Simulation summary

Task: estimate the PBEsol on HSE06 geometries result for substitutional S on the O site neighboring substitutional Zr on the Hf site in monoclinic HfO2 [#14] (charge -1, spin 1/2, on the O site with 3 Hf at a mean 2.08 Å, about C1 symmetry, nucleus: Hf with 6 O at 2.04 to 2.34 Å and 1 S at 2.37 Å, 4.47 Å from the atom with the most spin).
Answer: Voronoi spin population of the atom 0.003 electrons